At the DD-PBE0 on HSE06 geometries level, Ga-site Zn paired with Ga-site Ge in monoclinic Ga2O3 (charge +1, spin 1/2, on the Ga site with 4 O at a mean 1.84 Å and the Ga site with 4 O at a mean 1.84 Å, about C1 symmetry, nucleus: Ga with 6 O at 1.93 to 2.07 Å, 2.03 Å from the atom with the most spin) (remark: the isotropic part lacks core polarization) shows an isotropic hyperfine parameter a(⁶⁹Ga) of -48.4 MHz and a b(⁶⁹Ga) (axial hf term, A∥ = a + 2b) of -0.15 MHz. At the HSE06 hybrid DFT level, Ga-site Sc paired with Ga-site Fe in wurtzite GaN (charge 0, spin 5/2, about C1 symmetry, nucleus: Ga with 4 N at 1.93 to 1.96 Å, 3.24 Å from the atom with the most spin) (remark: the isotropic part lacks core polarization) shows an isotropic hyperfine parameter a(⁶⁹Ga) of 7.63 MHz and a b(⁶⁹Ga) (axial hf term, A∥ = a + 2b) of 0.98 MHz. According to HSE06 hybrid DFT, Ga-site Co in zinc blende GaAs (space group F-43m, No. 216) (charge -1, spin 3/2, about Td symmetry, nucleus: Ga with 4 As at 2.45 to 2.46 Å, 6.94 Å from the atom with the most spin, mean of 12 alike) (remark: the isotropic part lacks core polarization) has an isotropic hyperfine parameter a(⁶⁹Ga) of -0.56 MHz and a b(⁶⁹Ga) (axial hf term, A∥ = a + 2b) of 0.05 MHz.